Simulation summary

| Compound | Symmetry | System | Functional | Remark | Calculated maximum bandgap in the neighbourhood of the Fermi energy [eV] | Calculated HOMO-LUMO energy gap ΔE_HL [eV] |
|---|---|---|---|---|---|---|
| Ga₃BAs₄ | P1, #1 | - | r2SCAN+D4 | - | 0.670 | 0.670 |
| CdZn₂Se₂Te | Cm, #8 | neutral Zn monovacancy (V_{Zn}) (site 3 of 4), supercell of 36 atoms | HSE06 | doubtful: the run may have ended in a false, metastable or unconverged electronic or spin state | 1.772 | 0.000 |